Calculated properties

## MnCoTi2O6 [R3]
RPBE results
remark: not the ground state
largest local magnetic moment (spin contribution): 2.043 Bohr magnetons

## Fe2GaAl [P4/mmm]
PBE results
total DOS at the Fermi energy: 1.127 states/eV per atom
average electron speed at the Fermi level: 2.634 10⁵ m/s
spin polarisation near the Fermi level: -76.41 %
shear modulus (VRH average): 90.14 GPa
Young's modulus (Voigt–Reuss–Hill average): 231.1 GPa
largest local magnetic moment (spin contribution): 0.747 Bohr magnetons

## Al2B2N3As [Pmm2]
rev-vdW-DF2 results
orientationally averaged effective hole mass (harmonic average): 0.671 m₀

## InGa2AlP4 [R3m], at the lattice parameters of InGa2AlAs4
PBE results
calculated lowest direct bandgap: 0.306 eV

## Al2Ga3P5 [R3m]
PBEsol results
calculated energy gap: 1.37 eV

## BiCrS2Br2 [Pmm2], [010] axis strained uniaxially by +2.4%
rev-vdW-DF2 results
unit-cell parameter a: 3.742 Å
lattice parameter b: 5.298 Å
c-axis lattice parameter: 8.096 Å
D_calc: 5.018 g/cm^3
⟨dNN⟩: 2.610 Å
smallest first-neighbour distance of bromine: 2.534 Å

## face-centered cubic Pd
PBE results
average DOS within approximately ±0.2 eV of the Fermi level: 2.257 states/eV per atom
average electron speed at the Fermi level: 2.734 10⁵ m/s
shear modulus (VRH average): 45.23 GPa
Young's modulus (Voigt–Reuss–Hill average): 124.5 GPa
C11: 200.9 GPa
C12: 150.5 GPa
experiment: shear modulus 43 GPa (polycrystal, coarse-grained, fully dense), Young's modulus 124 GPa (298 K), C11 227.1 GPa (cubic, single crystal), C12 176 GPa (fcc, 298 K)

## Ga2BiSb3Te9, 2D form
PBEsol results
remark: doubtful
ionization energy: 5.04 eV

## Fe2CoNi3B6 [Amm2]
PBEsol results
net magnetization: 0.19 μB/atom

## Ru3Ni [Cmc21], -3% uniaxial strain along [001], other dimensions held
r²SCAN+rVV10 results
average DOS within approximately ±0.2 eV of the Fermi level: 0.981 states/eV per atom

## L12 Pd3Au [Pm-3m]
PBE results
mean atomic volume: 15.9 Å³/atom

## Na2LiSbO4 [P-6m2], +1% biaxial strain parallel to (0001)
PBEsol results
remark: without LO-TO splitting
top zone-centre optical mode: 788 1/cm

## LaAgPb5 [P4/mmm], +0.75% biaxial strain in the (001) plane
PET-OMAD-S (machine-learned potential) results
mean atomic volume: 29.1 Å³/atom

## ZnHgTe2 [P-4m2], +0.5% biaxial strain in the (001) plane
WC results
remark: doubtful: the gap is so narrow that the bands may be crossed or inverted
calculated energy gap: 0.11 eV

## Sr2TiRuO6 [I4/m]
SevenNet-0 (machine-learned potential) results
mean atomic volume: 12.4 Å³/atom

## W2SSe3 [Pmn21], -1.5% biaxial strain in the (001) plane
r²SCAN results
calculated lowest direct bandgap: 1.194 eV

## GaAlO3 [R3], +3% biaxial strain parallel to (0001)
PBEsol results
mean atomic volume: 10.0 Å³/atom

## La2CoNi [R3m], pressurized to 2 GPa
PBE results
unit-cell parameter a: 4.000 Å
c-axis lattice parameter: 21.27 Å
D_calc: 6.686 g/cm^3
⟨dNN⟩: 2.643 Å
smallest first-neighbour distance of nickel: 2.309 Å
maximum first-shell Ni–neighbour separation r_max: 2.309 Å

## CeCuGeH [P-3m1], at the lattice parameters of CeCuSnH
PBE results
shear modulus (VRH average): 41.54 GPa
Young's modulus (Voigt–Reuss–Hill average): 95.02 GPa
C11: 112.4 GPa
C12: 15.67 GPa
C13: 20.16 GPa

## SrCaIrO4 [I4mm]
RPBE results
net magnetization: 0.06 μB/atom

## Y5N3P2 [R-3m], on the lattice of Sc5N3P2
LDA results
average DOS within approximately ±0.2 eV of the Fermi level: 0.235 states/eV per atom

## ZrSi2CGe2 [P3m1]
PBEsol results
unit-cell parameter a: 3.142 Å
c-axis lattice parameter: 11.45 Å
D_calc: 5.169 g/cm^3
⟨dNN⟩: 2.209 Å

## Cu2O [Pn-3m]
PBEsol results
C44: 4.64 GPa
polycrystalline Poisson's ratio ν (Hill average): 0.479
isotropic aggregate VP: 4.683 km s⁻¹
experiment: C44 10.9 GPa (cubic), Poisson's ratio 0.455 (Cu2O type, Hill average from single-crystal elastic constants, ultrasonic pulse), longitudinal speed of sound 4.5 km/s (single crystal)

## Sc2MnAlO6 [P4/mmm], at 8 GPa
PBEsol results
net magnetization: 0.23 μB/atom